Computed values

ωB97M-V//r²SCAN+rVV10 with a CCSD(T) cluster correction run on Si(110)-H surface, reaction SiHCl(g) + H* → SiH2Cl* (insertion in a surface bond) at a surface Si atom, periodic surface cell, 1.25 nm² (remark: not checked against measurements) finished: Ea from the adsorbed state = 0.22 eV, energy of the transition state above the separated reactants = -0.31 eV, reverse barrier = 1.98 eV
RPBE//r²SCAN+rVV10 run on bare Mo(110), reaction F* + SiMe3* → SiMe3F (ligand's removal by a reducing agent's fragment; following SiMe3F → SiMe3* + F*; the grafted Si is bonded to three Mo of the surface), 1.12 nm² cell (remark: not checked against measurements) finished: ΔE‡ = 1.19 eV, energy barrier of the reverse surface reaction, from adsorbed products = 1.16 eV, overall reaction barrier, maximum energy rise from any state to a subsequent state, including product desorption = 1.19 eV
RPBE//r²SCAN+rVV10 run on chlorine-passivated silicon (001) 2×1 surface with one buried Ge atom just under the reaction site, reaction GeH4(g) + Cl* → H* + GeH3Cl(g) (exchange with a surface group; the two bonds swap partners) at a surface Si atom, periodic surface cell, 2.36 nm² (remark: not checked against measurements) finished: Ea from the adsorbed state = 2.08 eV, energy of the transition state above the separated reactants = 2.20 eV, energy barrier of the reverse surface reaction, from adsorbed products = 1.15 eV, overall reaction barrier, maximum energy rise from any state to a subsequent state, including product desorption = 2.20 eV
r²SCAN+rVV10 run on clean Cu(111), reaction C5H4N* + H2O → pyridine + OH* at a full inhibitor layer of pyridine (bound by pyridine → C5H4N* + ½ H2; 4.7 per nm²), simulation cell cross-section 1.48 nm² (remark: this method missed its lab check on layers' densities and losses; a higher saddle may lie on the way) finished: activation barrier relative to the adsorbed state = 1.02 eV, saddle-point energy relative to the isolated reactants = 0.66 eV
r²SCAN+rVV10 run on methylated amorphous SiO2 (a model of SiOCH), with 2.8 Si-CH3 and 1.4 OH per nm², carrying the product of O-H* + RuCp2 → O-Ru(C5H5)* + CpH, reaction Ru(C5H5)* + H2 → RuH(C5H5)* + H* (with that H on an atom that held the fragment), simulation cell cross-section 1.45 nm² (remark: not checked against measurements; one patch of a glass that a learned potential made; the slab may have a lower form) finished: activation barrier relative to the adsorbed state = 0.98 eV, saddle-point energy relative to the isolated reactants = 0.48 eV, reaction energy from the separated reactants to the adsorbed products = 0.38 eV
RPBE//r²SCAN+rVV10 run on AlN(10-10), with one OH on each top Al and one H on each top N, etch step *Al + *OH + HCl(g) → *Al-Cl + H2O(g) (HCl turning OH into H2O), 0.93 nm² cell (remark: not checked against measurements; a higher saddle may lie on the way; the saddle covers only a later part of the step; the surface is metastable, as it has a lower form) finished: activation energy relative to the start of the reaction path = 0.70 eV, ΔETS vs. isolated reactants = 0.58 eV
optB88-vdW//r²SCAN+rVV10 run on amorphous Al2O3 with 7.2 OH per 100 Å² of surface, reaction O-H* + HfCp2Me2 → O-Hf(C5H5)2Me* + CH4 (HfCp2Me2 = bis(cyclopentadienyl)dimethylhafnium), simulation cell cross-section 1.11 nm² (remark: r2SCAN+rVV10 missed its lab check on barriers; includes a surface proton's move; one patch of a glass that a learned potential made; the slab has a lower form) finished: activation barrier relative to the adsorbed state = 0.24 eV
rev-vdW-DF2//r²SCAN+rVV10 run on 4H-SiC(0001) with all other sites capped by H, reaction N2(g) → N2* (addition to dangling bonds; one N atom bonds to each site) at two neighbouring top atoms (bare Si and bare Si), periodic surface cell, 0.98 nm² (remark: r2SCAN+rVV10 missed its lab check on barriers; a spin crossing wasn't calculated; its electronic state is in doubt) finished: Ea from the adsorbed state = 0.11 eV, energy of the transition state above the separated reactants = -0.17 eV, reverse barrier = 0.63 eV, maximum uphill energy along the reaction pathway, from any state to any later one = 0.19 eV
optB88-vdW//r²SCAN+rVV10 run on clean Ru(0001), reaction nPrCOOH → C4H7O2* + H* (by C-H scission; nPrCOOH = butanoic acid), simulation cell cross-section 1.01 nm² (remark: r2SCAN+rVV10 missed its lab check on barriers) finished: activation barrier relative to the adsorbed state = 0.54 eV, saddle-point energy relative to the isolated reactants = -0.57 eV
ωB97M-V//r²SCAN+rVV10 run on otherwise clean GaAs(110) surface, reaction PH3(g) + CH3* → PH2* + CH4(g) (exchange with a surface group; the molecule's H atom bonds to the surface group's C atom, and the rest of the molecule stays on the surface) at a surface Ga atom, neighbouring As atom carrying H, lateral cell area 1.35 nm² (remark: not checked against measurements) finished: Ea from the adsorbed state = 1.43 eV, energy of the transition state above the separated reactants = 0.56 eV, energy barrier of the reverse surface reaction, from adsorbed products = 1.49 eV
HSE06-D3(BJ)//r²SCAN+rVV10 run on bare Ge(100), with buckled dimers (p(2×2)), reaction Ge2H6 → GeH3* + GeH3*, 1.28 nm² cell (remark: r2SCAN+rVV10 missed its lab check on barriers; a lower path may exist) finished: activation barrier relative to the adsorbed state = 1.01 eV, saddle-point energy relative to the isolated reactants = 0.21 eV
r²SCAN+rVV10 run on β-Si3N4(0001) with 6.0 OH and 6.0 NH per nm², reaction O-H* + HfCp2Cl2 → O-Hf(C5H5)Cl2* + CpH (HfCp2Cl2 = dichlorobis(cyclopentadienyl)hafnium), 1.50 nm² cell (remark: this method missed its lab check on barriers; the slab has a lower form) finished: activation barrier relative to the adsorbed state = 1.65 eV, saddle-point energy relative to the isolated reactants = 0.86 eV
HSE06-D3(BJ)//r²SCAN+rVV10 run on hydroxylated m-ZrO2(-111) slab carrying 4.5 bridging OH per nm², reaction C4H9S* + H2O → BuSH + OH* at a full inhibitor layer of butanethiol (bound by BuSH + OH* → C4H9S* + H2O; 3.0 per nm²), simulation cell cross-section 1.33 nm² (remark: r2SCAN+rVV10 missed its lab check on layers' densities and losses) finished: activation barrier relative to the adsorbed state = 0.78 eV, saddle-point energy relative to the isolated reactants = -0.08 eV, reaction energy from the separated reactants to the adsorbed products = -0.25 eV, ΔE_rxn (separated reactants → separated products) = 0.90 eV, byproduct desorption energy, E_des = 1.15 eV
ωB97M-V//r²SCAN+rVV10 run on amorphous HfO2 with 6.7 OH per 100 Å² of surface, reaction InMe3 → InMe2* + Me* (InMe3 = trimethylindium), simulation cell cross-section 1.19 nm² (remark: r2SCAN+rVV10 missed its lab check on barriers; one patch of a glass that a learned potential made; the saddle may be that of another motion) finished: activation barrier relative to the adsorbed state = 0.39 eV, saddle-point energy relative to the isolated reactants = -0.87 eV
r²SCAN+rVV10 run on H/GaN(0001), reaction NH3(g) + H* → NH2* + H2(g) (exchange with a surface group; the molecule's H atom bonds to the surface group's H atom, and the rest of the molecule stays on the surface) at a surface Ga atom, θ(H) = 3/4, in-plane cell area 1.05 nm² (remark: not checked against measurements) finished: Ea from the adsorbed state = 1.74 eV, energy of the transition state above the separated reactants = -0.26 eV, energy barrier of the reverse surface reaction, from adsorbed products = 0.41 eV
RPBE//r²SCAN+rVV10 run on W(110) with a terrace F coverage of 3.5 nm⁻², etch step *WOF + *F → WOF2(g) (the W is an adatom, and takes F from the terrace), 1.13 nm^2 surface supercell (remark: not checked against measurements) finished: kinetic barrier = 0.50 eV, transition-state energy relative to the adsorbed products = 0.08 eV